- MnRh2Se4 [Cm]: r2SCAN+rVV10 magnetic moment 0.0 μB per atom